First-principles data

Q: What does HSE03 give for GeHfSn2Si2N8 [Pm] (remark: doubtful: it includes the strain energy of another functional's geometry)?
A: The formation energy referenced to the Pm phases of GeSn3Si2N8 and GeHf3Si2N8 is -7.542 meV per atom.